First-principles data

wurtzite GaN [P63mc], Na on Ga's site, charge 0, spin 1, about Cs symmetry, nucleus: Ga with 4 N at 1.87 to 1.98 Å, 3.96 Å from the atom with the most spin | DD-PBE0 on HSE06 geometries | ⁶⁹Ga nuclear quadrupole coupling eQV_zz/h: -18.2 MHz | spin density integrated over the atom's Voronoi cell: -0.002 electrons